DFT results

When an In atom (bonded to 5 O at 2.08 to 2.20 Å) in reduced-density amorphous InGaZnO4 (ρ = 5.24 g cm⁻³) (defect-free, quenched sample 8) is calculated with LAK on r²SCAN geometries (remark: such values missed their lab check, which had only other elements; a learned potential made the glass), the quadrupole coupling C_Q of ¹¹⁵In is 153 MHz.